First-principles data

an O vacancy with added H near the interface of monoclinic HfO2(001) on amorphous SiO2, 0.6 Å into the amorphous SiO2 from interface 1 | HSE (remark: one site in one model; the passivant doesn't stay bonded at the defect; a nearby site is lower; a lower state of another sort isn't counted; includes a wider rearrangement of the stack; not checked against measurements) | binding energy (positive if bound) relative to interstitial H 3.2 Å into the amorphous SiO2 (Fermi level at the VBM of monoclinic HfO2) -1.33 eV | binding energy (positive if bound) relative to interstitial H 3.2 Å into the amorphous SiO2 (Fermi level at mid-gap of monoclinic HfO2) -1.33 eV